Calculated properties

| Compound | Space group | Case | Functional | Remark | Result |
|---|---|---|---|---|---|
| NbN | Fm-3m | tensile axis ∥ [221], all other σ<sub>ij</sub> = 0 | r2SCAN | in r2SCAN the structure is unstable, or nearly so, even before it's strained | volume strain ε<sub>V</sub> in tension at ε = 1% 0.2 %; volume strain ε<sub>V</sub> in tension at ε = 2.5% 0.6 %; volume strain ε<sub>V</sub> in tension at ε = 5% 1.1 %; volume strain ε<sub>V</sub> in tension at ε = 6.2% 1.4 %; volume strain ε<sub>V</sub> in tension at ε = 7.5% 1.6 %; volume strain ε<sub>V</sub> in tension at ε = 8.1% 1.6 % |
| rutile TiO<sub>2</sub> | P4<sub>2</sub>/mnm | iridium-for-titanium substitution (Ir<sub>Ti</sub>), charge +1, spin 1, about D2h symmetry, nucleus: Ti with 6 O at 1.88 to 2.05 Å, 3.61 Å from the atom with the most spin, mean of 4 alike | DD-PBE0 on HSE06 geometries | - | integrated spin magnetization in the atom's Voronoi volume 0.007 electrons |
| NH<sub>2</sub>/OH/NH-terminated a-Si<sub>2</sub>N<sub>2</sub>O (1.7, 3.4 and 3.4 groups/nm², respectively) | - | etch step (*O)SiF3 + HF(g) + HF(g) → *OH + HF(g) + SiF4(g) (HF breaking the last Si-O back bond, with a second HF as the proton's relay; once the site has reacted with 2 HF; the site also has a dative bond to *NH2), the Si atom with initial neighbours F 1.64 Å, F 1.64 Å, F 1.67 Å, N 1.75 Å, O 1.77 Å, cleaving its 1.77 Å bond, 1.18 nm² slab cell | r²SCAN+rVV10 | its edge-sharing tetrahedra may be unusually reactive; one patch of a glass that a learned potential made; one site of one small amorphous model; the reference surface relaxed to a lower form; the surface is metastable, as it has a lower form | newly formed O–H bond distance in the product state 0.99 Å |
| amorphous oxide with a metal composition of In:Ga:Zn = 5:1:6 | - | Zn atom (bonded to 5 O and 1 H; to 5 O without the defect; 1.86 Å from the defect) at interstitial H (charge -1; as H on metal; nearest metals Zn at 1.6 Å, Zn at 1.9 Å, In at 2.0 Å, Zn at 2.2 Å and In at 3.4 Å) | LAK on r²SCAN geometries | such values missed their lab check; a learned potential made the glass; usually not the lowest form at this charge | ⁶⁷Zn C_Q 13.4 MHz |
| polar orthorhombic (Pca21) Hf0.75Zr0.25O2 with Ge on 3.12% of the cation sites | - | stress-free, one quasi-random Hf23Zr8GeO64 cell, uniform polarization reversal with oxygen crossing the cation planes, through Pbcm | PBEsol | not checked against measurements | energy barrier to polarisation reversal, ΔE<sub>b</sub> 160.6 meV per formula unit; E<sub>reversed</sub> − E<sub>initial</sub> (dopants fixed in place) -0.3 meV per formula unit; P<sub>sp</sub> (half the switching charge along c) 71.3 μC/cm² |
| a single In adatom at a B step (with a triangular microfacet) of Ir(111) | - | - | transition-state theory on PBEsol with r²SCAN+rVV10's prefactor | the same calculation in r2SCAN+rVV10 missed its lab check on barriers | per-path rate constant for interlayer hopping down the step at 25 °C 1.2e+09 s⁻¹; per-path rate constant for interlayer hopping down the step at 100 °C 4.6e+09 s⁻¹; per-path rate constant for interlayer hopping down the step at 250 °C 2.2e+10 s⁻¹; per-path rate constant for interlayer hopping down the step at 400 °C 5.2e+10 s⁻¹ |
| As-vacancy defect close to the HfO<sub>2</sub>-on-InAs(001) interface (InAs termination: In) | - | distance into InAs from interface 1 of 5.0 Å, interface 1 being the upper (001) face of InAs with cation termination, against HfO<sub>2</sub>, neighbours 4 In | HSE06 | one site in one model; this method missed its lab check; includes rebonding | ΔQ (+3/+1) 19.4 amu^½ Å |
| monoclinic ZrO2 | P21/c | Ca on Zr's site next to Ti on Zr's site, charge -1, spin 1/2, about C1 symmetry, nucleus: Ti with 6 O at 1.84 to 2.15 Å, part of the defect, 2.83 Å from the atom with the most spin | HSE06 | this charge is never the stable one | integrated spin magnetization in the atom's Voronoi volume -0.023 electrons; s-orbital spin population in the atom's PAW sphere -0.001 electrons; N<sub>p</sub>↑ − N<sub>p</sub>↓ in the atom's PAW sphere -0.002 electrons; d-projected spin magnetization within the atom's PAW sphere -0.022 electrons |
| thermal ALD of TiSi on Si-terminated TiSi(210) (axes b < c < a) from TiCpCl3, then Si2H6 | - | doses: 10 Pa for 2 s then 100 Pa for 10 s, with 5 s purges | a mean-field microkinetic model on RPBE//rev-vdW-DF2 (worse than guessing on published processes) | this model missed its lab check; the model has no sink for the precursor's carbon, so any that stays limits growth; some by-products' volatility is assumed; no growth of TiSi, with solid C favoured; that may be false, as this functional puts deposition too far uphill | net growth per cycle of silicon at a deposition temperature of 300 °C 0.010 atoms/nm²; net growth per cycle of titanium at a deposition temperature of 300 °C 0.0052 atoms/nm² |
| hydroxylated α-cristobalite SiO<sub>2</sub>(101) (single silanols, 4.9 OH/nm²) | - | band of the O-H stretch of weakly hydrogen-bonded OH bonded to Si (one mode per cell) at the reacting site before the step O-SiMe3* + ZnEt2 → O-ZnEt* + SiMe3Et (earlier: SiMe3(NMe2) binds at O-H and loses NMe2 as HNMe2), in-plane cell area of 1.6 nm² | r²SCAN+rVV10 | not checked against measurements | IR band intensity per simulation cell (electric field along the surface normal) 1.7 km/mol |
| short-circuited metal-insulator-metal stack of Ir(110), monoclinic P21/c ZrO<sub>2</sub>(001) and Ir(110) | - | 8 cation planes thick, polar-phase lattice imposed, twofold axis a aligned with the polar phase's long axis, fcc iridium strained to the film, atomically sharp single-domain model | PBEsol on r²SCAN+rVV10 geometries | not checked against measurements | total energy referenced to the corresponding polar-phase capacitor -43 meV per formula unit; share of the energy relative to the polar capacitor due to the two interfaces and the electric field 0.03 J/m² |
| amorphous oxide with a metal composition of In:Ga:Zn = 2:3:1 | - | O atom (bonded to 1 In and 2 Ga; to 1 In and 3 Ga without the defect; 2.94 Å from the defect) at an O vacancy holding one H (charge +1; as H on metal; the missing O was bonded to 1 In, 1 Ga and 1 Zn; nearest metals In at 1.7 Å, Zn at 2.1 Å, Ga at 2.4 Å, In at 3.2 Å and In at 3.4 Å) | LAK on r²SCAN geometries | such values missed their lab check; a learned potential made the glass; includes a lasting rearrangement of the glass | oxygen-17 quadrupolar coupling C_Q 5.05 MHz |